ZrO2 in P42/nmc, B on O's site | r²SCAN | r_min(B–O), charge state q = +5 1.47 angstrom | B off-site displacement, q = +5 2.18 angstrom